{"compound": "Ru(0001) with a quarter monolayer of atomic oxygen adsorbed at hcp hollows in a (2×2) arrangement", "system": "C atom (in C5O5W; bonded to O and W, and to 3 Ru of the surface; one of 2 alike) of reacted W(CO)6 (split into C5O5W (on Ru) and CO (on Ru)), coverage = 0.99/nm2", "method": "RPBE ΔSCF on r2SCAN+rVV10 geometries", "remark": "its lab check passed, but had no case like this; other products may be lower", "core-level C 1s binding energy (from the Fermi level, calibrated to one measured line) [eV]": 285.35}
{"compound": "(101) face of alpha-cristobalite SiO2 carrying 4.9 hydroxyls per square nanometre as single silanols", "system": "C atom (in C10H25HfN2O; bonded to 3 H and C; one of 5 alike) of the adsorbed product of the step O-Hf(NEtMe)3* + tBuOH → O-Hf(NEtMe)2(OtBu)* + HNEtMe (earlier: Hf(NEtMe)4 binds at O-H and loses NEtMe as HNEtMe), coverage = 0.61/nm2", "method": "HSE06 ΔSCF on r2SCAN+rVV10 geometries", "remark": "its lab check passed, but had no case like this; the product may have lower forms", "core-level C 1s binding energy (from the vacuum level of the adsorbate-free surface, calibrated to one measured line) [eV]": 289.95}
{"compound": "monoclinic HfO2(-111) hydroxylated to 2.3 bridged and 2.3 terminal OH groups/nm²", "system": "C atom (in C7H9Ru; bonded to 3 H and C) of the adsorbed product of the step O-H* + Ru(EtCp)2 → O-Ru(EtCp)* + EtCpH, coverage = 0.76/nm2", "method": "r2SCAN ΔSCF on r2SCAN+rVV10 geometries", "remark": "its lab check passed, but had no case like this; the product may have lower forms", "core-level C 1s binding energy (from the vacuum level of the adsorbate-free surface, calibrated to one measured line) [eV]": 289.83}
{"compound": "O(2×1)/Mo(110) with threefold-hollow adsorption at θ_O = 0.5", "system": "C atom (bonded to 2 H and C, and to 2 Mo of the surface) of intact adsorbed C2H4, coverage = 0.89/nm2", "method": "PBEsol ΔSCF on r2SCAN+rVV10 geometries", "remark": "a bond of the surface opens", "core-level C 1s binding energy (from the Fermi level, calibrated to one measured line) [eV]": 283.90}